According to r2SCAN+U+rVV10, orthorhombic CuC3H2O4·H2O (Pmn2_1) has an interlayer slip barrier per unit area of 4.66 meV Å⁻² and an interlayer sliding barrier (at the harder gap if there are two) of 4.66 meV Å⁻².